DFT results

| compound | symmetry | case | functional | result |
|---|---|---|---|---|
| WAlO4 | Cmmm | -2% biaxial strain in the (001) plane | hybrid DFT (HSE06) | lowest optical phonon at the zone centre (negative if imaginary) 142.9 cm⁻¹ |
| tetragonal ordered ZnS$_{0.25}$Se$_{0.75}$ | P$\bar{4}$m2 | - | DSH | computed band gap 3.1 eV |
| Ba2AlNbO6 | Fm-3m | - | SevenNet-0 (machine-learned potential) | shear modulus (Hill average) 80.36 GPa; Young's modulus (Hill average) 205.2 GPa; elastic constant C11 219.2 GPa; elastic constant C12 120.3 GPa; elastic constant C44 111.3 GPa; Poisson's ratio (Hill average) 0.277 |
| rocksalt CdO | - | (001)-plane biaxial strain: -1.2% | DFT (r2SCAN) | energy relative to the unstrained cell 2.705 meV/atom; mean in-plane stress, positive in tension -2.868 GPa; density of states within about 0.2 eV of the Fermi level 0.037 states/eV per atom |